Calculations on Al2CS (11-20) [No. 160] (10.4 Å film) with PBE yield a conduction band minimum below the vacuum level of 3.82 eV. With PBEsol, we obtain for a sheet of BiSbTe3 a conduction band minimum below the vacuum level of 4.36 eV. Calculations on RbAgHfTe3 (010) [No. 11] (12.5 Å film) with PBEsol yield a conduction band minimum below the vacuum level of 3.74 eV. With PBE, we obtain for a 2D sheet of WTeS [No. 12] (1 layer) a conduction band minimum below the vacuum level of 3.34 eV. Calculations on LuF3 (11-20) [No. 164] (3.9 Å film) with PBEsol yield a conduction band minimum below the vacuum level of 2.23 eV. Calculations on CuPt-ordered Ga2PAs (11-20) (7.8 Å film) with HSE06@PBE yield a conduction band minimum below the vacuum level of 3.74 eV. With PBE, we obtain for GaAl5P2As4 (010) [No. 8] (6.0 Å film) a conduction band minimum below the vacuum level of 4.95 eV. Calculations on chalcopyrite MgSiAs2 (110) (6.3 Å film) with WC yield a conduction band minimum below the vacuum level of 4.60 eV.